Computed values

Calculations on the reaction TiCpCl2* + AlH(CH3)2Cl* → TiHCpCl2* + Al(CH3)2Cl* on Al-terminated Al3Ti(110) with harmonic transition-state theory on rev-vdW-DF2 (remark: this method missed its lab check on barriers; an adsorbate has partly split; a much lower path may exist) yield a base-10 logarithm of the per-site reverse rate constant in s⁻¹ at 300 °C and unit coverages of 2.5.
Calculations on the loss of one H atom from adsorbed CHNH₂ to the Hf/N-terminated HfN(100) surface, leaving CHNH* and H* with harmonic transition-state theory on r²SCAN+rVV10//rev-vdW-DF2 (remark: the same calculation in rev-vdW-DF2 missed its lab check on barriers; the program warned about an electronic state) yield a base-10 logarithm of the per-site reverse rate constant in s⁻¹ at 300 °C and unit coverages of -2.1.